Calculated properties

Crystal, Symmetry, Case, Method, Formation energy [eV per atom], measured
BeGa2GeN4, I-4, -, r²SCAN, -0.69, -
monoclinic CeMnFeB₆, "C2/m, #12", -, r²SCAN, -0.54, -
orthorhombic CoSnF₇, "Imma, #74", -, r2SCAN+U+rVV10, -2.37, -
triclinic Bi₂TaO₅, "P-1, #2", -, r2SCAN+rVV10, -2.11, -
triclinic LaMnF₆, "P-1, #2", -, r2SCAN+U, -3.64, -
orthorhombic Y₆B, "Pmma, #51", -, r²SCAN, -0.12, -
monoclinic GaNbWS₅, "Pm, #6", -, r2SCAN+rVV10, -0.97, -
triclinic Li₄Lu₇HfTa₄O₂₃N, "P1, #1", -, r²SCAN, -3.32, -
triclinic Na₁₂Co₄O(CO₃)₈Cl₃, "P-1, #2", -, r2SCAN+U, -1.76, -
Hf3BN5, Pnma, -, r2SCAN+rVV10, -1.78, -
tetragonal Y₂MoO₅, "I4/m, #87", -, r²SCAN, -3.13, -
orthorhombic Ag₂HfVO₅, "Pbcn, #60", -, r2SCAN+U, -2.14, -
monoclinic NbGe₆, "P2₁/c, #14", -, r²SCAN, -0.06, -
GeBPO5, P1, -, r2SCAN+rVV10, -2.18, -
trigonal VMn₃Al₂, "P-3m1, #164", -, r²SCAN, -0.35, -
SrCdAlF7, P21/c, -, r²SCAN, -3.55, -
LaCoHf2N4, P2/c, no spin, r²SCAN, -1.15, -
hexagonal TiB₄, "P6₃/mmc, #194", -, r²SCAN, -0.34, -
dhcp FeH, P63/mmc, -, r²SCAN, 0.07, -
Bi2Al4O8(O2), Pnma, no spin, r2SCAN+rVV10, -2.49, -
Y2Zn2TaN5, Cm, -, r²SCAN, -1.16, -
triclinic Ba₃RuP₃, "P-1, #2", -, r²SCAN, -1.14, -
monoclinic Fe₃O₄, "C2/m, #12", -, r2SCAN+U, -1.62, Fe3O4 (Fd-3m): formation enthalpy -1118.4 kJ/mol
tetragonal VMoC, "I4₁md, #109", -, r²SCAN, -0.23, -
monoclinic CuAl₃O₅, "Cm, #8", -, r²SCAN, -2.81, -
tetragonal BaSrIn₂Se₅, "I4/mcm, #140", -, r²SCAN, -1.28, -
hexagonal GdBiO₃, "P6₃/mmc, #194", -, r²SCAN, -2.34, -
tetragonal Be₂CO₄, "I-42d, #122", -, r²SCAN, -2.07, -
orthorhombic Tl₂MoO₆, "Pbca, #61", -, r²SCAN, -1.36, -
trigonal Mg₁₀Sn₃B₇, "P-3, #147", -, r²SCAN, 0.02, -
orthorhombic Ga₂S₃, "Cmc2₁, #36", no spin, r2SCAN+rVV10, -0.81, Ga2S3 (Cc): formation enthalpy -516.3 kJ/mol (298 K)
triclinic AlBSF₄, "P-1, #2", -, r2SCAN+rVV10, -2.88, -